First-principles data

(100) cleavage through a layer of interstitial H in cubic molybdenum (No. 229) (H coverage 5.03 atoms nm⁻² or 1 per 2 primitive 1×1 cells, no net cell charge, cleavage through a 1.58 Å interlayer gap) was studied in r²SCAN (remark: not checked against measurements; r2SCAN probably overstates the clean faces' magnetism), where its change in rigid work of separation per H atom relative to the pure crystal equals -1.54 eV, its theoretical cohesive strength for rigid-block separation equals 36.8 GPa and its relative change in cohesive strength (peak traction) vs. the pure crystal equals -14.2 %. Within r²SCAN, (111) cleavage through a layer of interstitial H in cubic rhodium (No. 225) (H coverage 5.33 atoms nm⁻² or 1 per 3 primitive 1×1 cells, no net cell charge, cleavage through a 2.19 Å interlayer gap) (remark: not checked against measurements; r2SCAN probably overstates the clean faces' magnetism) is found to have a change in rigid work of separation per H atom relative to the pure crystal of -0.74 eV, a theoretical cohesive strength for rigid-block separation of 31.0 GPa and a relative change in cohesive strength (peak traction) vs. the pure crystal of -10.7 %.